Calculated properties

Formula, Symmetry, Theory, Remark, Energy of mixing from CdTe and ZnTe in the F-43m structure [meV/atom]
tetragonal ZnCdTe₂ (zinc cadmium telluride), P4̄m2, WC, doubtful: it includes the strain energy of another functional's geometry, 10.73